{"formula": "Fe₅Co intermetallic", "sg": "P3̄m1, No. 164", "case": "(112̄0) facet, 7.9-Å-thick slab", "xc": "HSE12s", "remark": "doubtful: it includes the strain energy of another functional's geometry", "surface energy [J/m²]": 1.90}
{"formula": "Sc₂Pt₄AlSi (scandium platinum aluminum silicide)", "sg": "Amm2, No. 38", "case": "(010) facet, 7.1-Å-thick slab", "xc": "HSE06", "remark": "doubtful: it includes the strain energy of another functional's geometry", "surface energy [J/m²]": 1.92}
{"formula": "(010)-oriented ordered CaGa₁.₅Al₀.₅ surface", "sg": "Cm, No. 8", "case": "9.0-Å-thick slab", "xc": "PBEsol", "surface energy [J/m²]": 1.00}
{"formula": "Li₂CaGe (lithium calcium germanide)", "sg": "Fm3̄m, No. 225", "case": "(110) facet, 9.3-Å-thick slab", "xc": "MACE-MPA-0 (machine-learned potential)", "surface energy [J/m²]": 0.66}
{"formula": "ScZr₂Fe intermetallic", "sg": "Pnma, No. 62", "case": "(110) facet, 7.7-Å-thick slab", "xc": "MACE-MPA-0 (machine-learned potential)", "surface energy [J/m²]": 1.64}
{"formula": "CsCuAs (cesium copper arsenide)", "sg": "C2/m, No. 12", "case": "(010) facet, 6.2-Å-thick slab", "xc": "N12", "remark": "doubtful: it includes the strain energy of another functional's geometry", "surface energy [J/m²]": 0.38}
{"formula": "ScNiSi₃ (scandium nickel silicide)", "sg": "Cmmm, No. 65", "case": "(100) facet, 7.6-Å-thick slab", "xc": "PBEsol", "surface energy [J/m²]": 1.71}
{"formula": "(112̄0)-oriented Na1 S1 Se1 Y1 surface", "sg": "R3m, No. 160", "case": "6.0-Å-thick slab", "xc": "r2SCAN+D3(BJ)-ATM", "surface energy [J/m²]": 1.06}
{"formula": "BaNi2Si", "sg": "R-3m", "case": "(10-10) surface, 11.6 Å film", "xc": "r2SCAN", "surface energy [J/m²]": 1.28}
{"formula": "(100)-oriented C1 Cs1 N1 Se1 surface", "sg": "Pnma, No. 62", "case": "8.1-Å-thick slab", "xc": "r2SCAN", "surface energy [J/m²]": 0.13}
{"formula": "Pd7SnP2", "sg": "Fmmm", "case": "(110) surface, 7.9 Å film", "xc": "AM05", "remark": "doubtful: it includes the strain energy of another functional's geometry", "surface energy [J/m²]": 1.32}
{"formula": "Sc4Ir3Ag", "sg": "R-3m", "case": "(11-20) surface, 4.6 Å film", "xc": "r2SCAN", "surface energy [J/m²]": 1.52}
{"formula": "BaSe₃ (barium triselenide)", "sg": "Cmcm, No. 63", "case": "(001) facet, 8.8-Å-thick slab", "xc": "r2SCAN", "surface energy [J/m²]": 0.25}
{"formula": "Mg₂Pt₃Pd₈ intermetallic", "sg": "P1̄, No. 2", "case": "(010) facet, 17.7-Å-thick slab", "xc": "PET-MAD-S 1.6 (machine-learned potential)", "surface energy [J/m²]": 1.74}
{"formula": "ScPd₂Cu intermetallic", "sg": "I4/mmm, No. 139", "case": "(100) facet, 8.0-Å-thick slab", "xc": "MACE-MPA-0 (machine-learned potential)", "surface energy [J/m²]": 1.44}
{"formula": "CaAuZn₃ intermetallic", "sg": "Cmcm, No. 63", "case": "(110) facet, 10.2-Å-thick slab", "xc": "r2SCAN", "surface energy [J/m²]": 0.80}
{"formula": "MgB₄ (magnesium tetraboride)", "sg": "Pnma, No. 62", "case": "(001) facet, 14.8-Å-thick slab", "xc": "TPSS", "remark": "doubtful: it includes the strain energy of another functional's geometry", "surface energy [J/m²]": 2.28}
{"formula": "(112̄0)-oriented Au2 Bi2 In1 Sb1 surface", "sg": "R3m, No. 160", "case": "7.1-Å-thick slab", "xc": "PET-OMat-S (machine-learned potential)", "surface energy [J/m²]": 0.34}
{"formula": "KBaSb", "sg": "P63/mmc", "case": "(11-20) surface, 11.9 Å film", "xc": "LDA", "remark": "doubtful: it includes the strain energy of another functional's geometry", "surface energy [J/m²]": 0.50}
{"formula": "KAg₂VO₄ (potassium silver vanadium oxide)", "sg": "I4̄2m, No. 121", "case": "(100) facet, 14.5-Å-thick slab", "xc": "LDA", "remark": "doubtful: it includes the strain energy of another functional's geometry", "surface energy [J/m²]": 0.46}
{"formula": "YMnC2", "sg": "P63/mmc", "case": "(11-20) surface, 8.4 Å film", "xc": "HSE06", "remark": "doubtful: it includes the strain energy of another functional's geometry", "surface energy [J/m²]": 2.04}
{"formula": "(100)-oriented ordered In₀.₆Al₀.₄As₀.₂Sb₀.₈ surface", "sg": "C2, No. 5", "case": "5.0-Å-thick slab", "xc": "PBEsol", "surface energy [J/m²]": 0.73}
{"formula": "Sc2Au3In", "sg": "P-3m1", "case": "(10-10) surface, 4.1 Å film", "xc": "r2SCAN", "surface energy [J/m²]": 1.21}
{"formula": "Mg₅VO₆ (magnesium vanadium oxide)", "sg": "C2/m, No. 12", "case": "(010) facet, 9.0-Å-thick slab", "xc": "r2SCAN+D3(BJ)-ATM", "remark": "doubtful: it includes the strain energy of another functional's geometry", "surface energy [J/m²]": 2.54}
{"formula": "ZrPdIn₂ intermetallic", "sg": "Cmcm, No. 63", "case": "(110) facet, 8.1-Å-thick slab", "xc": "LDA", "remark": "doubtful: it includes the strain energy of another functional's geometry", "surface energy [J/m²]": 1.66}
{"formula": "GdFe₂B₂ (gadolinium iron boride)", "sg": "I4/mmm, No. 139", "case": "(101) facet, 13.4-Å-thick slab", "xc": "SevenNet-0 (machine-learned potential)", "surface energy [J/m²]": 1.84}
{"formula": "Ba₂Au₂Sn intermetallic", "sg": "Immm, No. 71", "case": "(100) facet, 7.1-Å-thick slab", "xc": "LDA", "surface energy [J/m²]": 0.93}
{"formula": "Y4PtIn3", "sg": "P4/mmm", "case": "(110) surface, 10.0 Å film", "xc": "PET-OMAD-S (machine-learned potential)", "surface energy [J/m²]": 0.89}
{"formula": "V₂MoGe₆ (vanadium molybdenum germanide)", "sg": "C222, No. 21", "case": "(001) facet, 13.2-Å-thick slab", "xc": "HSE12s", "remark": "doubtful: it includes the strain energy of another functional's geometry", "surface energy [J/m²]": 0.57}
{"formula": "(100)-oriented K2NiF4-type distrontium ruthenate surface", "case": "3.8-Å-thick slab", "xc": "HISS+SOC", "remark": "doubtful: it includes the strain energy of another functional's geometry", "surface energy [J/m²]": 0.94}
{"formula": "HfNi₂Si₂ (hafnium nickel silicide)", "sg": "I4/mmm, No. 139", "case": "(100) facet, 5.6-Å-thick slab", "xc": "PBEsol", "surface energy [J/m²]": 2.51}
{"formula": "SrAu₂AgGe (strontium gold silver germanide)", "sg": "Imm2, No. 44", "case": "(010) facet, 9.0-Å-thick slab", "xc": "PET-OMAD-S (machine-learned potential)", "surface energy [J/m²]": 0.76}